DFT results

* BaCuZn3 (I4mm): r2SCAN+SOC volume 21.0 Å³ per atom
* ZnSiN2 (zinc silicon nitride) (I-42d), +1.2% biaxial strain in the (001) plane: BEEF-vdW calculated E_g 3.06 eV
* Sc2HfAu2 (P-3m1): HSE06 hybrid DFT density of states within about 0.2 eV of the Fermi energy 0.539 states/eV per atom
* CaSnO3 (calcium metastannate) (Cmcm), +2% uniaxial strain along [100], other dimensions held: r2SCAN meta-GGA static relative permittivity 13.2; vs measured: unstrained CaSnO3 (Pnma): static permittivity = 14 (ceramic)
* InBaGeH (P3m1): r2SCAN meta-GGA volume 23.9 Å³ per atom
* Ir3Ge (I4/mcm): HSE06 hybrid DFT bulk modulus K 323 GPa
* VHfSe2Te2 (P2/m), on the lattice of HfZrSe2Te2: LAK calculated E_g 0.00 eV
* TiZr2S2Se4 (P3m1): rVV10 bulk modulus K 37 GPa
* BaCaPdO4 (P2/m): MACE-MPA-0 (machine-learned potential) ΔE_f -1.93 eV per atom
* HfCo2Si2 (I4/mmm), -1.5% biaxial strain in the (100) plane: DFT (PBEsol) volume 12.8 Å³ per atom
* Cs2SrF4 (I4/mmm), -0.5% biaxial strain in the (001) plane: r2SCAN+rVV10+SOC calculated E_g 6.47 eV
* In4Al2PAs5 (P3m1): r2SCAN meta-GGA calculated lowest direct band-gap energy E_dir 0.756 eV
* Mn2Ca2Ge2C (C2/m): DFT (PBEsol) (remark: without LO-TO splitting) highest-frequency Γ mode without LO–TO splitting 628 1/cm
* Bi4SnSe7 (P-3m1): rVV10 ΔE_f -0.40 eV per atom
* NiZr2Si2 (Immm): r2SCAN+rVV10 calculated E_g 0.00 eV
* PtLaCa (Cmcm): DFT (PBEsol) bulk modulus K 42 GPa
* HfCaNa2Te4 (P2/m), -1.6% biaxial strain in the (001) plane: PET-OMAD-S (machine-learned potential) (remark: without LO-TO splitting) highest-frequency Γ mode without LO–TO splitting 208 1/cm
* ordered BiTe0.5S0.5 (R3m): PET-OMat-S (machine-learned potential) (remark: without LO-TO splitting) highest-frequency Γ mode without LO–TO splitting 149 1/cm
* Zn2BC2 (I4/mmm): MS-B86bl ΔE_f 0.73 eV per atom
* Rh2Ir (P-3m1): vdW-DF2 calculated E_g 0.00 eV
* Ga2Co (P4/mmm), +2% biaxial strain in the (110) plane, other dimensions held: HSE06 hybrid DFT density of states within about 0.2 eV of the Fermi energy 0.415 states/eV per atom, average band velocity magnitude at E_F 6.862 10⁵ m/s
* PbNa2Br4 (Cmmm): r2SCAN meta-GGA (remark: without LO-TO splitting) highest-frequency Γ mode without LO–TO splitting 174 1/cm
* ZnSn2PbSe4 (Cm): MACE-MPA-0 (machine-learned potential) shear modulus (VRH average) 11.95 GPa, Hill-averaged Young's modulus 30.41 GPa, highest Γ-point phonon frequency of the simulation cell 198.7 1/cm, ν (Hill average) 0.273, v_L (polycrystal) 2.541 km s⁻¹, polycrystalline shear wave velocity 1.420 km s⁻¹
* InGaAlAs3 (P3m1), -1.5% uniaxial strain along [0001]: r2SCAN meta-GGA lattice parameter along the a axis 4.123 Å, c-axis lattice parameter 9.956 Å, density 4.943 g/cc, mean nearest-neighbour distance 2.469 Å, minimum first-shell distance around In 2.573 Å, longest In–X distance (X = first-shell neighbor) 2.614 Å